Calculated properties

An O atom (bonded to 3 Hf at 2.00 to 2.22 Å; 4.5 Å into the amorphous HfO2 from the SiO2/HfO2 interface nearest the channel's upper face) in a stack of HfO2/SiO2 bilayer on (001)-oriented Si0.5Ge0.5 epitaxially strained to the Si lattice was studied in PBEsol ΔSCF on HSE06 geometries (remark: atoms' shifts narrowly missed their lab check; one small model of the interface; the alloy is an ordered stand-in; a final state kept from drawing electrons into an empty level; includes this model's interface dipole), where its O 1s core-level shift (CLS) from the average BE inside the amorphous SiO2 covering the channel's upper face equals -1.02 eV, its initial-state term of the O 1s XPS chemical shift, measured from the mean peak position within the amorphous SiO2 layer on the upper channel surface equals 0.23 eV and its final-state (FS) part of the oxygen 1s photoemission shift, measured from the average line inside the amorphous SiO2 atop the channel equals -1.25 eV.

Within r²SCAN ΔSCF, the (Ta_Zr–H_i) defect complex in monoclinic ZrO2 (P21/c, No. 14) (charge 0, atom: O with 1 Ta at 1.96 Å and 2 Zr at 2.11 to 2.22 Å, 2.0 Å from the defect) (remark: such values missed their lab check) is found to have an O 1s core-level shift relative to the same site in the perfect crystal of 0.34 eV, an O 1s core-level shift with respect to the site-averaged pristine bulk value of 0.11 eV, an initial-state O 1s binding-energy shift with respect to the corresponding site in the pristine crystal of 0.40 eV and a core-hole screening component of the oxygen 1s XPS chemical shift vs. the same crystallographic site in the defect-free crystal of -0.06 eV.

Within LAK ΔSCF on r²SCAN geometries, an O atom (neighbours In at 2.11 Å (which has 5 O), Ga at 2.14 Å (5 O), In at 2.18 Å (6 O), In at 2.19 Å (5 O)) in non-crystalline In-Ga oxide of metal composition In:Ga = 1:2 (defect-free, melt-quenched sample 5) (remark: not checked against measurements; a learned potential made the glass) is found to have an O 1s XPS binding energy shift vs. the mean over O atoms in the defect-free film of 0.02 eV.

An O atom (bonded to C, and to Ta of the surface) of intact adsorbed CF3COOH on structurally distorted (100)-oriented cubic TaN with a bare surface (surface coverage 0.65 nm⁻²) was studied in RPBE ΔSCF on r²SCAN+rVV10 geometries (remark: not checked against measurements; the thin slab distorts; the surface is metastable, as it has a lower form; the slab is probably too thin, so it may be 0.4 eV off), where its O 1s BE shift (after adding the work function of the surface without adsorbates, reference: O attached to C in CF3COOH vapor) equals -4.96 eV.

An O atom (bonded to 1 H at 0.97 Å and 2 Hf at 2.15 to 2.18 Å; bonded to the added H; 0.1 Å into the amorphous InGa3Zn2O8 from the interface) at an O vacancy with added 2 H (charge +4; 1.0 Å into the amorphous HfO2 from the interface) in a stack of amorphous HfO2 on amorphous InGa3Zn2O8 was studied in HSE06 ΔSCF (remark: atoms' shifts narrowly missed their lab check; one small model of the interface; includes a wider rearrangement of the stack; the passivant doesn't stay bonded at the defect), where its O 1s core-level shift relative to the same atom in the defect-free structure equals 2.63 eV.

Within LAK ΔSCF on r²SCAN geometries, an O atom (neighbours Ga at 1.81 Å (which has 4 O), Ga at 1.91 Å (5 O), Zn at 1.99 Å (4 O)) in non-crystalline Ga-Zn oxide of metal composition Ga:Zn = 2:1 (defect-free, melt-quenched sample 4) (remark: not checked against measurements; a learned potential made the glass) is found to have an O 1s XPS binding energy shift vs. the mean over O atoms in the defect-free film of -0.21 eV.

Within PBEsol ΔSCF on HSE06 geometries, an O atom (bonded to 2 Si at 1.60 to 1.64 Å with an angle of 157°; 2.2 Å from the defect's centre; 3.1 Å into the amorphous SiO2 from the interface at the Ga face (0001) of GaN) at an O vacancy (charge 0; 2.5 Å into the amorphous SiO2 from the interface at the Ga face (0001) of GaN) in a stack of SiO2 on the polar faces of GaN (remark: atoms' shifts narrowly missed their lab check; one small model of the interface) is found to have an O 1s CLS vs. mean BE inside defect-free a-SiO2 of -0.39 eV, an O 1s binding energy shift due to initial-state effects, relative to the line averaged over the interior of the amorphous SiO2 before the defect is introduced of 0.01 eV and a total minus initial-state O 1s BE shift, both measured from the mean line inside the amorphous SiO2 with the defect absent of -0.40 eV.

Within HSE06 ΔSCF on r²SCAN geometries, an O atom (of a hydroxyl; neighbours Zn at 2.03 Å (which has 5 O), Zn at 2.19 Å (4 O), In at 2.28 Å (6 O); H at 0.982 Å; 0.98 Å from the defect) at an O vacancy holding two H (charge +2; as one H on metal and a hydroxyl; the missing O was bonded to 2 Ga and 1 Zn; nearest metals Ga at 1.8 Å, Ga at 1.9 Å, Zn at 2.6 Å, Zn at 3.2 Å and Ga at 3.4 Å) in a-InGaZnO (In:Ga:Zn = 1:3:6) (remark: a learned potential made the glass; without the cell's charged background, about 0.2 eV higher per unit of positive charge) is found to have an O 1s XPS binding energy shift vs. the mean over O atoms in the defect-free film of 1.61 eV.

An O atom (bonded to 1 Si at 1.60 Å and 1 Hf at 2.04 Å with an angle of 124°; 2.7 Å from the defect's centre; 0.5 Å into the amorphous SiO2 from the SiO2/HfO2 interface nearest the channel's upper face) at interstitial O (charge -2; 3.1 Å into the amorphous SiO2 from the SiO2/HfO2 interface nearest the channel's upper face) in a stack of HfO2/SiO2 on Si(001) was studied in r²SCAN ΔSCF on HSE06 geometries (remark: atoms' shifts narrowly missed their lab check; one small model of the interface; includes a wider rearrangement of the stack; atoms move off their sites), where its O 1s core-level shift relative to the same atom in the defect-free structure equals -1.97 eV.

The O atom (of those within 4 Å) whose 1s level changes most at an O vacancy (charge 0) in non-crystalline In-Zn oxide of metal composition In:Zn = 1:3 was studied in HSE06 ΔSCF on r²SCAN geometries (remark: not checked against measurements; a learned potential made the glass; most sites may ionize in a larger cell; some sites aren't minima in HSE06; some sites include a lasting rearrangement of the glass), where its mean O 1s core-level binding-energy shift over 27 sites (relative to the O mean in the defect-free film) equals -0.05 eV, its O 1s chemical shift with respect to the average O 1s binding energy in the defect-free film, lowest of 27 sites equals -0.89 eV, its XPS binding-energy shift of O 1s from the oxygen average in the defect-free film (highest value among 27 sites) equals 0.83 eV, its O 1s ΔBE spread (1σ over 27 sites) equals 0.36 eV, its ΔE_B(O 1s) averaged over the 3 sites with a first coordination shell of 2 In and 2 Zn, measured from the mean O value in the film without defects equals -0.21 eV and its ΔE_B(O 1s) averaged over the 4 sites with a first coordination shell of 3 In and 1 Zn, measured from the mean O value in the film without defects equals -0.31 eV.

A vanadium dopant on a La site in hexagonal La2O3 (P-3m1, No. 164) (charge +2, atom: O with 1 V at 1.74 Å and 3 La at 2.48 Å, 1.7 Å from the defect) was studied in HSE06 ΔSCF on r²SCAN geometries (remark: such values missed their lab check), where its O 1s core-level shift relative to the same site in the perfect crystal equals 2.29 eV and its O 1s core-level shift with respect to the site-averaged pristine bulk value equals 2.43 eV.

An O atom (bonded to 1 O at 1.44 Å and 2 Hf at 2.14 Å; 2.5 Å from the defect's centre; 1.0 Å into the amorphous HfO2 from the interface) at interstitial O (charge 0; 0.7 Å into the amorphous SiO2 from the interface) in a stack of amorphous HfO2/amorphous SiO2 heterostructure was studied in PBEsol ΔSCF on HSE06 geometries (remark: atoms' shifts narrowly missed their lab check; one small model of the interface; includes a wider rearrangement of the stack; atoms move off their sites), where its O 1s core-level shift relative to the same atom in the defect-free structure equals 1.61 eV, its O 1s chemical shift due to initial-state effects, relative to the same atom in the defect-free system equals 2.06 eV and its final-state component of the O 1s CLS vs. the same atom in the defect-free cell equals -0.45 eV.